LAK on r2SCAN geometries run on non-crystalline InGaZnO₄ formed by cooling at 270 kelvin per picosecond, Ga atom (bonded to 4 O at 1.81 to 1.89 Å), melt-quench model no. 5, without defects (remark: such values missed their lab check; a learned potential made the glass) finished: ⁷¹Ga C_Q = -20.6 MHz